DFT results

In the lab, Al2BaSi2O8 (phase not stated) shows a formation enthalpy of -4222.1 kJ/mol (298 K). When hexacelsian (Al2BaSi2O8) [P-3, No. 147] is calculated with DFT-PBE (remark: doubtful: it includes the strain energy of another functional's geometry), the formation energy is -3.03 eV per atom.